[PBEsol] Ca2CdTeO6 (R3): heat of formation = -2.01 eV atom⁻¹